optB88-vdW predicts that Pt at the Pd position in monoclinic Pd$_2$SrAs$_2$ (P2/m) (sublattice concentration 1/12) has a density of states within about 0.4 eV of the Fermi level of 0.390 states/eV per atom. DFT (PBEsol) predicts that AlAg3 (Pm-3m) (remark: doubtful) has a density of states within about 0.4 eV of the Fermi level of 0.293 states/eV per atom and an energy of mixing from Al and Ag in the Fm-3m structure of -77.55 meV/atom. PBE+D3(BJ) predicts that As substituting for S (next to 3 Nb) in TaNbS2Se2 (P3m1) (12.5% As) has a density of states within about 0.4 eV of the Fermi level of 0.644 states/eV per atom. r2SCAN meta-GGA gives S at the N position (site 1 of 2) in monoclinic Hf$_5$C$_2$N$_3$ (C2/m) (sublattice concentration 1/9) a density of states within about 0.4 eV of the Fermi level of 0.227 states/eV per atom. DFT (PBEsol) predicts that W at the Mo position in orthorhombic MoN (molybdenum mononitride) (Amm2) (12.5% W doping, -3% biaxial strain in the (10$\bar{1}$0) plane) has a density of states within about 0.4 eV of the Fermi level of 0.507 states/eV per atom. r2SCAN meta-GGA predicts that neutral antisite Hf on the Ta sublattice (site 3 of 3) in monoclinic NbTa$_3$Hf$_2$C$_6$ (Pm) (cell size N$_{atoms}$ = 24) has a density of states within about 0.4 eV of the Fermi level of 0.253 states/eV per atom. DFT (PBEsol) predicts that orthorhombic LiInO (Cmmm) (at a (110) biaxial strain of -0.8%, indices referred to the ordered structure's axes) has a density of states within about 0.4 eV of the Fermi level of 0.158 states/eV per atom. DFT (PBE) predicts that orthorhombic ZrHf$_3$N$_4$ (Imm2) has a density of states within about 0.4 eV of the Fermi level of 0.240 states/eV per atom.